Computed values

We ran a search for hops corrected in HSE06 (with a learned potential, which alone relaxed some or all structures) on BeAl2O4 [Pnma] (ion: O, by: vacancy, directions: 1) (remark: here with no correction for the supercell's size) and found that its O vacancy migration barrier along the lowest-energy path (HSE06) is 1.77 eV.

When AlCrO3 [R3c] (ion: O, by: vacancy, directions: 1) is calculated with HSE06 (on a learned potential's structures, which DFT didn't relax again where its forces were small, with any size correction from that potential's own relaxations, and in HSE06's lattice) (remark: here with no correction for the supercell's size), the O vacancy migration barrier along the lowest-energy path (HSE06) is 1.27 eV.

We ran a search for hops corrected in HSE06 (with a learned potential, which alone relaxed some or all structures) on Zn2ScTi2NbO10 [Pbcm] (ion: O, by: vacancy, directions: 1) (remark: here with no correction for the supercell's size) and found that its O vacancy migration barrier along the lowest-energy path (HSE06) is 0.29 eV.

When Mg7Co2O9 [Fm-3m] (ion: O, by: vacancy, directions: 1) is calculated with HSE06 (on a learned potential's structures, which DFT didn't relax again where its forces were small, with any size correction from that potential's own relaxations, and in HSE06's lattice) (remark: here with no correction for the supercell's size), the O vacancy migration barrier along the lowest-energy path (HSE06) is 2.94 eV.

When rock-salt cobalt monoxide [Fm-3m] (ion: O, by: vacancy, directions: 1) is calculated with a search for hops corrected in HSE06 (with a learned potential, which alone relaxed some or all structures) (remark: here with no correction for the supercell's size), the O vacancy migration barrier along the lowest-energy path (HSE06) is 1.73 eV.